First-principles data

compound  functional  work of separation [J/m²]
dielectric stack of 2.3 nm HfO$_{2}$ over 0.5 nm SiO$_{2}$ topped with WC and containing 1 capping-plane yttrium and 3 oxygen-plane nitrogen atoms  PBEsol rigid separation  7.79